Mg<sub>2</sub>Pd<sub>3</sub>Si in R-3m by r²SCAN => formation enthalpy -0.69 eV atom⁻¹
ScMoFe<sub>4</sub> in F-43m by PBEsol => magnetic moment per atom 0.80 μ_B/atom
ordered Ta<sub>0.5</sub>Nb<sub>0.5</sub>PO<sub>5</sub> in Amm2 by HSE06 => calculated energy gap 4.53 eV
LaCuPb in P6<sub>3</sub>mc by optPBE-vdW => DOS near E<sub>F</sub> (about ±0.2 eV) 0.208 states/eV per atom